{"compound": "Ti₃TaZn₂", "space_group": "P-3m1", "method": "DFT-PBEsol", "lowest optical phonon at the zone centre (negative if imaginary) [cm⁻¹]": 63.01}